Computed values

| crystal | symmetry | method | ρ [g/cm³] | E$_{hull}$ (compound itself excluded from the hull) [meV per atom] | atomization energy per atom [eV per atom] | D(E$_{F}$) [per eV per atom] |
|---|---|---|---|---|---|---|
| LiPt7 | Fm-3m | DFT (r2SCAN) | 19.24 | -36 | 5.42 | 1.10 |